DFT results

At the r²SCAN level, the 99Ru Mössbauer spectrum of RuRhCuSi (space group F-43m) shows an isomer shift against Ru metal (Ru) of -0.50 mm/s and a quadrupole coupling (Ru) of 0.00 mm/s.
At the r²SCAN level, the 99Ru Mössbauer spectrum of LaRuPtGa₂ intermetallic (space group P4/nmm, tetragonal) shows an isomer shift against Ru metal (Ru) of -0.35 mm/s, a quadrupole coupling (Ru) of 1.12 mm/s, a field gradient Vzz (Ru) of 14.5 ×10²¹ V/m² and a field gradient's asymmetry (Ru) of 0.00.
According to r²SCAN, the 99Ru Mössbauer spectrum of HfNbRu2 (space group P4/mmm) has an isomer shift against Ru metal (Ru) of -0.04 mm/s, a quadrupole coupling (Ru) of 0.14 mm/s, a field gradient Vzz (Ru) of 1.75 ×10²¹ V/m² and a field gradient's asymmetry (Ru) of 0.00.
According to r²SCAN, the 99Ru Mössbauer spectrum of Ti$_2$RuIr (space group #123) has an isomer shift against Ru metal (Ru) of -0.04 mm/s, a quadrupole coupling (Ru) of 0.15 mm/s, a field gradient Vzz (Ru) of 1.90 ×10²¹ V/m² and a field gradient's asymmetry (Ru) of 0.00.